DFT results

We ran transition-state theory on r2SCAN+rVV10 on Co/Cu(111) (single adatom, B step, triangular microfacet) (remark: this method missed its lab check on barriers; only a scale, as the barrier is under 3 kT) and found that its per-path rate constant for adatom hopping on the terrace at 25 °C is 5.6e+11 s⁻¹, its per-path rate constant for adatom hopping on the terrace at 100 °C is 7.3e+11 s⁻¹, its per-path rate constant for adatom hopping on the terrace at 250 °C is 9.8e+11 s⁻¹ and its per-path rate constant for adatom hopping on the terrace at 400 °C is 1.2e+12 s⁻¹.

When a single Rh adatom at an A-type step on Rh(111) is calculated with transition-state theory on r2SCAN+rVV10 with PBEsol's prefactor (remark: this method missed its lab check on barriers; the slab's magnetism may be an artefact; only a scale, as the barrier is under 3 kT), the per-path rate constant for adatom hopping on the terrace at 400 °C is 1.4e+11 s⁻¹.

We ran transition-state theory on PBEsol with r2SCAN+rVV10's prefactor on Ti adatom at a close-packed Mo(110) step (remark: the same calculation in r2SCAN+rVV10 missed its lab check on barriers) and found that its per-path rate constant for adatom hopping on the terrace at 25 °C is 1e+07 s⁻¹, its per-path rate constant for adatom hopping on the terrace at 100 °C is 1.3e+08 s⁻¹, its per-path rate constant for adatom hopping on the terrace at 250 °C is 2.4e+09 s⁻¹ and its per-path rate constant for adatom hopping on the terrace at 400 °C is 1.2e+10 s⁻¹.

When Cu adatom at a close-packed Ir(100) step is calculated with transition-state theory on r2SCAN+rVV10 (remark: this method missed its lab check on barriers), the per-path rate constant for adatom hopping on the terrace at 25 °C is 2.1 s⁻¹, the per-path rate constant for adatom hopping on the terrace at 100 °C is 600 s⁻¹, the per-path rate constant for adatom hopping on the terrace at 250 °C is 380000 s⁻¹ and the per-path rate constant for adatom hopping on the terrace at 400 °C is 1.4e+07 s⁻¹.

When a single Ru adatom at the triangular-microfacet B-type step edge of Ru(0001), Al-substituted at every third edge site is calculated with transition-state theory on RPBE with PBEsol's prefactor (remark: the same calculation in r2SCAN+rVV10 missed its lab check on barriers; functionals disagree on its spin; the added element's arrangement is assumed), the per-path rate constant for adatom hopping on the terrace at 25 °C is 0.21 s⁻¹, the per-path rate constant for adatom hopping on the terrace at 100 °C is 96 s⁻¹, the per-path rate constant for adatom hopping on the terrace at 250 °C is 100000 s⁻¹ and the per-path rate constant for adatom hopping on the terrace at 400 °C is 4.8e+06 s⁻¹.